Computed values

At the r2SCAN+rVV10 level, As$_{2}$Bi$_{4}$Se$_{3}$ (P-3m1, no. 164) shows a percentage of the positive CTE contribution offset by negative-Grüneisen modes at 300 K (r2SCAN) of 0.00 % and a Young's modulus times the square of the dispersion-corrected r2SCAN mean linear thermal expansion coefficient at 300 K of 19.1 J/(m³ K²).
At the DFT-r2SCAN level, Li6BeO4 (Pmmn) shows a percentage of the positive CTE contribution offset by negative-Grüneisen modes at 300 K (r2SCAN) of 0.00 %, a direction-averaged CLTE at 300 K (full QHA with r2SCAN) of 18.2 10⁻⁶/K and an abs(mean α$_{L}$ − 17 × 10⁻⁶/K) at 300 K (r²SCAN) of 0.1 10⁻⁶/K.